Computed values

| formula | space group | method | result |
|---|---|---|---|
| GdScB2O6 | R-3 | r2SCAN + SOC | magnetic anisotropy energy density -0.066 MJ/m³; MCA energy -0.046 meV per magnetic atom |
| rhombohedral BiFeO3(11-20)/cubic GaN(110) interface | - | r2SCAN+rVV10 | interface dipole potential -1.05 eV |